Simulation summary

formula, space group, functional, result
chalcopyrite magnesium silicon arsenide, -, r2SCAN, "mean linear thermal expansion at 300 K in the full quasi-harmonic approximation by r2SCAN 5.1 10⁻⁶/K; share of the positive part of the expansion at 300 K that modes with a negative Grüneisen parameter cancel, by r2SCAN 21 %; lowest thermal expansion in any direction at 300 K by r2SCAN -2.8 10⁻⁶/K; highest thermal expansion in any direction at 300 K by r2SCAN 8.9 10⁻⁶/K; thermal expansion along the least expanding axis at 300 K by r2SCAN -2.8 10⁻⁶/K"
BaCa₂(AsO₄)₂, "R3̄, no. 148", r2SCAN, "mean linear thermal expansion at 300 K in the full quasi-harmonic approximation by r2SCAN 17.1 10⁻⁶/K; share of the positive part of the expansion at 300 K that modes with a negative Grüneisen parameter cancel, by r2SCAN 0.00 %; lowest thermal expansion in any direction at 300 K by r2SCAN 10.9 10⁻⁶/K; highest thermal expansion in any direction at 300 K by r2SCAN 23.1 10⁻⁶/K"
PbSnSe2, R-3m, r2SCAN+rVV10, "mean linear thermal expansion at 300 K in the full quasi-harmonic approximation by r2SCAN 37.8 10⁻⁶/K; share of the positive part of the expansion at 300 K that modes with a negative Grüneisen parameter cancel, by r2SCAN 0.00 %; product of Young's modulus and the square of r2SCAN's mean linear expansion at 300 K with dispersion forces 55.0 J/(m³ K²)"
copper nickel tin oxide (Cu₂NiSnO₄), "P2/m, no. 10", r2SCAN, "mean linear thermal expansion at 300 K in the full quasi-harmonic approximation by r2SCAN 5.8 10⁻⁶/K; share of the positive part of the expansion at 300 K that modes with a negative Grüneisen parameter cancel, by r2SCAN 3 %"
magnesium cobalt boride (Mg₂Co₅B₄), "Pbam, no. 55", r2SCAN, "mean linear thermal expansion at 300 K in the full quasi-harmonic approximation by r2SCAN 9.6 10⁻⁶/K; share of the positive part of the expansion at 300 K that modes with a negative Grüneisen parameter cancel, by r2SCAN 0.00 %; product of Young's modulus and the square of r2SCAN's mean linear expansion at 300 K 26.4 J/(m³ K²)"
titanium germanide (Ti₂Ge), "P6₃/mmc, no. 194", r2SCAN+rVV10, "mean linear thermal expansion at 300 K in the full quasi-harmonic approximation by r2SCAN 9.9 10⁻⁶/K; share of the positive part of the expansion at 300 K that modes with a negative Grüneisen parameter cancel, by r2SCAN 0.00 %; product of Young's modulus and the square of r2SCAN's mean linear expansion at 300 K with dispersion forces 19.1 J/(m³ K²)"
magnesium rhodium phosphide (MgRh₂P), "Cmcm, no. 63", r2SCAN, "mean linear thermal expansion at 300 K in the full quasi-harmonic approximation by r2SCAN 14.7 10⁻⁶/K; share of the positive part of the expansion at 300 K that modes with a negative Grüneisen parameter cancel, by r2SCAN 0.00 %; adiabatic warming under pressure at 300 K by r2SCAN 4.41 K/GPa"
magnesium palladium silver silicide (Mg₅Pd₆Ag₄Si₁₆), "F4̄3m, no. 216", r2SCAN, "mean linear thermal expansion at 300 K in the full quasi-harmonic approximation by r2SCAN 15.0 10⁻⁶/K; share of the positive part of the expansion at 300 K that modes with a negative Grüneisen parameter cancel, by r2SCAN 0.00 %"
lanthanum hafnium nitride (LaHf₃N₄), "R3̄m, no. 166", r2SCAN, "mean linear thermal expansion at 300 K in the full quasi-harmonic approximation by r2SCAN 7.1 10⁻⁶/K; share of the positive part of the expansion at 300 K that modes with a negative Grüneisen parameter cancel, by r2SCAN 0.00 %"
Nb3Te4Se2, C2/m, r2SCAN+rVV10, "mean linear thermal expansion at 300 K in the full quasi-harmonic approximation by r2SCAN 18.7 10⁻⁶/K; share of the positive part of the expansion at 300 K that modes with a negative Grüneisen parameter cancel, by r2SCAN 0.00 %; product of Young's modulus and the square of r2SCAN's mean linear expansion at 300 K with dispersion forces 16.1 J/(m³ K²)"
barium lanthanum zinc oxide (BaLa₂ZnO₅), "I4/mcm, no. 140", r2SCAN, "mean linear thermal expansion at 300 K in the full quasi-harmonic approximation by r2SCAN 15.2 10⁻⁶/K; share of the positive part of the expansion at 300 K that modes with a negative Grüneisen parameter cancel, by r2SCAN 0.00 %"
Ba2Zn2Sb3, C2/m, r2SCAN+rVV10, "mean linear thermal expansion at 300 K in the full quasi-harmonic approximation by r2SCAN 16.2 10⁻⁶/K; share of the positive part of the expansion at 300 K that modes with a negative Grüneisen parameter cancel, by r2SCAN with dispersion forces 0.00 %"